Calculated properties

When a C atom (in a molecule with no bond to the surface; bonded to H, 2 C and Ru; one of 5 alike) of intact adsorbed RuCpEt(CO)2 on OH-terminated amorphous SiO2 (4.1 OH nm⁻²) (coverage 0.69 per nm²) is calculated with PBEsol ΔSCF on r²SCAN+rVV10 geometries (remark: not checked against measurements; one small patch, and a learned potential made the glass; the surface is metastable, as it has a lower form), the core-level C 1s binding-energy shift (relative to C bonded to H, 2 C and Ru in gaseous RuCpEt(CO)2) is -0.50 eV.